DFT results

We ran LAK on TaMoN (space group P4/nmm) and found that its density of states within about 0.2 eV of the Fermi energy is 0.258 states/eV per atom.
We ran PET-OMat-S (machine-learned potential) on Zr4RhCo (space group I422) (remark: without LO-TO splitting) and found that its highest Γ-point phonon frequency is 198 cm-1.
We ran vdW-DF on Ti3Ru2Cu (space group P4/mmm) and found that its density of states within about 0.2 eV of the Fermi energy is 0.732 states/eV per atom.
When Co2AuSn (space group P4/mmm) is calculated with DFT-LDA, the minimum optical phonon frequency ω_min at the Γ point (imaginary modes negative) is 95.31 cm-1.
When W2MnPtNi2 (space group P4mm) (+1.6% biaxial strain in the (100) plane) is calculated with PET-OMat-S (machine-learned potential), the volume per atom is 13.7 A^3/atom.
When C6H15N3O7 (space group P21) (at 1.5 GPa) is calculated with r2SCAN+D3(BJ), the minimum optical phonon frequency ω_min at the Γ point (imaginary modes negative) is 40.58 cm-1.
When Cs2BiF6 (space group Fm-3m) is calculated with r2SCAN+rVV10 (remark: doubtful: the average over energy may be far from the value at the Fermi level itself, and can even change the other way), the density of states within about 0.2 eV of the Fermi energy is 0.541 states/eV per atom.
We ran B1WC on Cs3SbO4 (space group Imm2) (in the unit cell of Cs3BiO4) and found that its calculated E_gap is 4.17 eV.
When Mg2PbZnTe4 (space group Pm) is calculated with PBEsol+D3(BJ), the calculated E_gap is 0.75 eV.
We ran PET-OMat-S (machine-learned potential) on Fe2Pt2Ni7 (space group C2/m) and found that its enthalpy of formation is -0.07 eV/atom.
We ran PET-OMat-S (machine-learned potential) on InGa4As3P2 (space group R3m) (remark: without LO-TO splitting) and found that its highest Γ-point phonon frequency is 347 cm-1.
When BaVCl6 (space group R-3) (120° magnetic spiral) is calculated with DFT-LDA, the maximum local spin moment is 0.954 μ_B and the total energy difference ΔE relative to the FM-initialised state is 49.51 meV per V atom.
When C9Fe3O9Te2 (space group P-1) (at 1.5 GPa) is calculated with r2SCAN+rVV10+SOC (remark: doubtful), the directional harmonic mean hole mass ⟨1/m_h*⟩⁻¹ is 7.018 m₀.
When Ge2SSe (space group P4/mmm) is calculated with DFT-LDA, the G_VRH is 54.37 GPa, the Young's modulus (Voigt–Reuss–Hill average) is 130.5 GPa, the single-crystal elastic constant C11 is 141.8 GPa, the single-crystal elastic constant C12 is 68.86 GPa, the single-crystal elastic constant C13 is 7.32 GPa and the single-crystal elastic constant C33 is 203.0 GPa.
When Mo2GaC (space group R-3m) is calculated with r²SCAN, the density is 8.430 g/cm^3, the average nearest-neighbor distance is 2.280 Å, the cell length a is 3.051 Å, the unit cell dimension c is 20.06 Å and the ⟨d_NN⟩ (Mo site, 3-fold coordination) is 2.102 Å. As measured, Mo2GaC (P63/mmc) has a density of 8.79 g/cm³ (theoretical density from lattice parameters).
When Fe2Rh3Pt2Ni (space group Amm2) is calculated with r²SCAN, the calculated E_gap is 0.00 eV.